Sc3Ga5O12 [Ia-3d], start: HSE06
functional: G0W0 from HSE06 (with r2SCAN's spin-orbit coupling added)
minimum direct G0W0 band gap with spin-orbit coupling (HSE06 starting point): 6.54 eV
G0W0+SOC offset of the lowest direct gap above the band gap (HSE06 starting point): 0.00 eV

ZnMgO2 [Pmc2_1, no. 26], start: HSE06
functional: G0W0 from HSE06 (with r2SCAN's spin-orbit coupling added)
minimum direct G0W0 band gap with spin-orbit coupling (HSE06 starting point): 5.17 eV
G0W0+SOC offset of the lowest direct gap above the band gap (HSE06 starting point): 0.00 eV